{"formula": "CoNiAlSi2", "sg": "P2/m", "case": "1/1 superlattice", "xc": "AM05", "density of states within about 0.4 eV of the Fermi energy [states/eV per atom]": 0.247}
{"formula": "Fe3AlSiGe", "sg": "P4/mmm", "case": "1 + 1 superlattice", "xc": "r2SCAN", "density of states within about 0.4 eV of the Fermi energy [states/eV per atom]": 0.594}
{"formula": "Ti3MoCu2", "sg": "P4/mmm", "xc": "HSE06", "density of states within about 0.4 eV of the Fermi energy [states/eV per atom]": 0.832}
{"formula": "Zr8Cu2AsP", "sg": "P422", "case": "1/1 superlattice", "xc": "LDA", "density of states within about 0.4 eV of the Fermi energy [states/eV per atom]": 0.939}